Within DFT-PBEsol, tetragonal Fe$_{4}$HfSi$_{3}$ (No. 123) (-3% biaxial strain in the (001) plane, other dimensions held) is found to have an energy relative to the unstrained cell of 39.52 meV/atom and a mean in-plane stress, positive in tension of -19.93 GPa.
Within PET-OMat-S (machine-learned potential), orthorhombic Ti$_{2}$RuSi$_{2}$ (No. 71) (+0.8% biaxial strain in the (001) plane) is found to have an energy relative to the unstrained cell of 2.494 meV/atom and a mean in-plane stress, positive in tension of 3.206 GPa.
Within PET-OMat-S (machine-learned potential), tetragonal MoPt$_{4}$ (No. 87) (+1% biaxial strain in the (001) plane) is found to have an energy relative to the unstrained cell of 2.833 meV/atom and a mean in-plane stress, positive in tension of 2.873 GPa.
Within r2SCAN+D3(BJ)-ATM, trigonal B$_{6}$Sb$_{5}$P (No. 157) (+4.5% shear strain between [11-20] and [0001]) is found to have an energy relative to the unstrained cell of 8.982 meV/atom and a shear stress of 3.835 GPa.
Within vdW-DF-C09, orthorhombic Ga$_{2}$InAsSb$_{2}$ (No. 44) (+4.5% uniaxial strain along [001]) is found to have an energy relative to the unstrained cell of 9.694 meV/atom and a uniaxial stress, positive in tension of 2.476 GPa.
Within Stillinger-Weber (force field), rhombohedral ordered HgSe$_{0.8}$Te$_{0.2}$ (No. 160) (-2.4% uniaxial strain along [0001]) is found to have an energy relative to the unstrained cell of 2.913 meV/atom and a uniaxial stress, positive in tension of -1.313 GPa.
tetragonal Ba$_{4}$PbO$_{5}$ (No. 79) (+3% biaxial strain in the (001) plane, other dimensions held) was studied in DFT-PBEsol, where its energy relative to the unstrained cell equals 17.68 meV/atom and its mean in-plane stress, positive in tension equals 4.353 GPa.
rhombohedral SrCO$_{3}$ (No. 160) (+1.5% uniaxial strain along [0001]) was studied in DFT (LDA), where its energy relative to the unstrained cell equals 0.174 meV/atom and its uniaxial stress, positive in tension equals 0.622 GPa.
hexagonal CaZnOS (No. 186) (+0.75% uniaxial strain along [11-20]) was studied in r2SCAN+D3(BJ), where its energy relative to the unstrained cell equals 0.315 meV/atom and its uniaxial stress, positive in tension equals 0.791 GPa.
orthorhombic PbCd$_{3}$Se$_{3}$Te (No. 25) (+3% biaxial strain in the (010) plane, other dimensions held) was studied in DFT-r2SCAN, where its energy relative to the unstrained cell equals 16.11 meV/atom and its mean in-plane stress, positive in tension equals 2.456 GPa.
Within PET-OMAD-S (machine-learned potential), VCoGe (P63/mmc) (-2.4% biaxial strain in the (0001) plane) is found to have an energy relative to the unstrained cell of 19.23 meV/atom and a mean in-plane stress, positive in tension of -11.01 GPa.
Within Stillinger-Weber (force field), rhombohedral ordered Cd$_{0.8}$Zn$_{0.2}$S$_{0.8}$Se$_{0.2}$ (No. 160) (+3.6% biaxial strain in the (0001) plane) is found to have an energy relative to the unstrained cell of 26.08 meV/atom and a mean in-plane stress, positive in tension of 4.543 GPa.
rhombohedral BSiPN$_{4}$ (No. 146) (+1.5% biaxial strain in the (10-10) plane) was studied in PBEsol+D3, where its energy relative to the unstrained cell equals 7.269 meV/atom and its mean in-plane stress, positive in tension equals 6.411 GPa.
Within WC, tetragonal B$_{3}$As$_{2}$Sb (No. 119) (-1% biaxial strain in the (001) plane) is found to have an energy relative to the unstrained cell of 2.729 meV/atom and a mean in-plane stress, positive in tension of -2.817 GPa.
FeSi (Pm-3m) (+1% biaxial strain in the (110) plane) was studied in DFT-PBEsol, where its energy relative to the unstrained cell equals 2.624 meV/atom and its mean in-plane stress, positive in tension equals 4.093 GPa.
Ag2Al2SSe3 (C2) (+3.6% uniaxial strain along [100]) was studied in PET-OMAD-S (machine-learned potential), where its energy relative to the unstrained cell equals 4.021 meV/atom and its uniaxial stress, positive in tension equals 1.621 GPa.
InAl4P5 (Imm2) (+6.75% shear strain between [100] and [001]) was studied in GFN1-xTB (tight binding), where its energy relative to the unstrained cell equals 14.20 meV/atom and its shear stress equals 3.005 GPa.
Within PET-MAD-S 1.6 (machine-learned potential), wurtzite GaN (P63mc) (+2.4% uniaxial strain along [1-100]) is found to have an energy relative to the unstrained cell of 5.836 meV/atom and a uniaxial stress, positive in tension of 6.924 GPa.
Within PET-OMat-S (machine-learned potential), tetragonal SiS$_{2}$ (+2.25% uniaxial strain along [110], other dimensions held) is found to have an energy relative to the unstrained cell of 1.369 meV/atom and a uniaxial stress, positive in tension of 0.815 GPa.
Within DFT-r2SCAN, CsCdTlCl6 (P312) (+1.5% biaxial strain in the (0001) plane, other dimensions held) is found to have an energy relative to the unstrained cell of 2.132 meV/atom and a mean in-plane stress, positive in tension of 0.639 GPa.
monoclinic ordered In$_{0.6}$Ga$_{0.4}$P$_{0.8}$Sb$_{0.2}$ (No. 8) (+0.75% shear strain between [100] and [010]) was studied in DFT-PBEsol, where its energy relative to the unstrained cell equals 0.119 meV/atom and its shear stress equals 0.205 GPa.
Within r2SCAN+SOC, c-Zr$_{3}$N$_{4}$ (No. 220) (-2% biaxial strain in the (001) plane) is found to have an energy relative to the unstrained cell of 13.02 meV/atom and a mean in-plane stress, positive in tension of -9.847 GPa.
Within DFT-HSE06, Y2BiO2 (I4/mmm) (+4.5% uniaxial strain along [100]) (remark: doubtful) is found to have an energy relative to the unstrained cell of 11.81 meV/atom.
orthorhombic Mg$_{2}$PN$_{3}$ (No. 36) (-1% biaxial strain in the (100) plane) was studied in DFT-r2SCAN, where its energy relative to the unstrained cell equals 2.212 meV/atom and its mean in-plane stress, positive in tension equals -3.040 GPa.
Within DFT-r2SCAN, orthorhombic ordered BaSe$_{0.25}$Te$_{0.75}$ (No. 65) (+1.6% biaxial strain in the (001) plane) is found to have an energy relative to the unstrained cell of 4.010 meV/atom and a mean in-plane stress, positive in tension of 0.932 GPa.
tetragonal TaRu$_{3}$Ge$_{2}$ (No. 123) (-0.8% uniaxial strain along [001]) was studied in DFT-r2SCAN (remark: doubtful), where its energy relative to the unstrained cell equals 0.615 meV/atom.
cubic Ir$_{2}$SnPb$_{3}$ (No. 224) (+3% shear strain between [001] and [110]) was studied in PET-OMAD-S+D3(BJ) (machine-learned potential), where its energy relative to the unstrained cell equals 1.193 meV/atom and its shear stress equals 0.574 GPa.
antifluorite Mg$_{2}$Si (-3.6% uniaxial strain along [001]) was studied in PBEsol+D3(BJ), where its energy relative to the unstrained cell equals 9.906 meV/atom and its uniaxial stress, positive in tension equals -4.344 GPa.
SnPb2O4 (P1) (+1.5% biaxial strain in the (001) plane) was studied in r2SCAN+rVV10, where its energy relative to the unstrained cell equals 2.672 meV/atom and its mean in-plane stress, positive in tension equals 1.627 GPa.
Within DFT-PBEsol, cubic AlB$_{3}$N$_{4}$ (No. 215) (-0.5% uniaxial strain along [110]) is found to have an energy relative to the unstrained cell of 0.346 meV/atom and a uniaxial stress, positive in tension of -3.043 GPa.
Within DFT-r2SCAN, orthorhombic Li$_{5}$AgCu$_{4}$ (No. 65) (-2.25% uniaxial strain along [100]) (remark: doubtful) is found to have an energy relative to the unstrained cell of 1.674 meV/atom.
Within GFN1-xTB (tight binding), tetragonal ordered Ge$_{0.25}$Si$_{0.75}$C (No. 115) (+3% uniaxial strain along [001], other dimensions held) is found to have an energy relative to the unstrained cell of 10.01 meV/atom and a uniaxial stress, positive in tension of 9.165 GPa.